Simulation summary

N$_8$Sc$_5$Ti$_3$ (space group R$\bar{3}$m); DFT-r2SCAN; bulk modulus 243 GPa
BaO$_3$ (space group Aea2); DFT-r2SCAN; magnetic moment 0.0 μB/atom
Bi$_2$Ge$_3$O$_9$ (space group P6$_3$/m); DFT-HSE06; calculated band gap 4.5 eV
Pd2CuAl3 (space group P-3m1); DFT-r2SCAN; calculated band gap 0.0 eV
Hf$_9$Li$_3$N$_{11}$ (space group P$\bar{3}$m1), (10$\bar{1}$1)-oriented surface; RPBE; adsorption energy of CO by RPBE -2.88 eV
BaCd$_2$Cl$_3$F$_6$Tl$_3$ (space group Cmcm); r²SCAN+rVV10; density 6.60 g/cm³; energy above competing phases 50 meV/atom; cohesive energy 3.68 eV/atom
CaCo$_2$O$_4$ (space group P2/m); DFT-HSE06; calculated least direct gap 3.99 eV
GaIr$_2$O$_6$ (space group Cmmm), (010)-oriented surface; DFT-r2SCAN; work function 6.7 eV
C$_4$PtTa$_4$ (space group I4/m); DFT-PBEsol; shear modulus 108 GPa; Young's modulus 282 GPa
SnCl$_4$·3H$_2$O (space group P2$_1$/c); r²SCAN+rVV10; depth of the self-trapped hole's level 2.57 eV; hole self-trapping energy 0.99 eV
N$_5$Pa$_4$Te$_3$ (space group Cmcm); DFT-r2SCAN; formation energy -1.8 eV/atom
Li$_3$PSe$_4$ (space group Pmn2$_1$), (010)-oriented surface; DFT-r2SCAN; surface energy 0.2 J/m2
InLiN (space group P$\bar{3}$m1); DFT-r2SCAN; volume 13 Å³/atom
CuO$_6$P$_2$ (space group C2/c); r²SCAN+U+rVV10; shear modulus 45 GPa; Young's modulus 120 GPa
B$_4$TaW$_3$ (space group Pm); DFT-PBEsol; formation energy -0.5 eV/atom
Mn$_3$O$_{25}$P$_6$Si$_2$ (space group R$\bar{3}$), (0001)-oriented surface, on: anion; r²SCAN+U; adsorption energy of CH3 on an anion -1.64 eV